1. defect chalcopyrite CdIn2Te4 (I-4): DFT-PBE ΔH_f -0.38 eV/atom
2. CuSe3Br (Pmna, no. 53): rev-vdW-DF2 ΔH_f -0.13 eV/atom